First-principles data

[r²SCAN] Ti3SiGe2 [P63/mmc], neutral Ti vacancy (next to 6 Ge), 36-atom cell: electronic density of states near the Fermi level (within about 0.4 eV) = 0.408 states/eV per atom
[r2SCAN+SOC] La2AgCu4Ge3 [P-4m2], gallium substituting for germanium (4-fold site), 1 in 12: electronic density of states near the Fermi level (within about 0.4 eV) = 0.399 states/eV per atom
[DD-RSH-CAM] In2GaAl3As6 [P3m1], neutral Al vacancy (site 1 of 3), 36-atom cell (remark: doubtful): total spin magnetic moment of the cell = 1 Bohr magnetons
[HSE06] SrWO4 [P2/c], (010) slab, 5.8 Å film: calculated minimum direct band gap = 6.276 eV
[PBEsol] La3Pd [Pnma], (100) slab, 10.8 Å film: electronic density of states near the Fermi level (within about 0.2 eV) = 1.412 states/eV per atom
[SOGGA] Ra2MgF6 [I4/mmm], (100) slab, 6.1 Å film (remark: doubtful: it includes the strain energy of another functional's geometry): surface energy γ = 0.57 J m-2
[MS-PBEl] β-CoAl, hafnium substituting for aluminum, 12.5% Hf: electronic density of states near the Fermi level (within about 0.4 eV) = 0.387 states/eV per atom, spin polarization P close to the Fermi level = 55.23 %, maximum local spin moment = 0.322 Bohr magnetons
[r²SCAN] MnRh6Al5 [Cmmm], (010) slab, 6.3 Å film: electronic density of states near the Fermi level (within about 0.2 eV) = 0.430 states/eV per atom, maximum local spin moment = 3.849 Bohr magnetons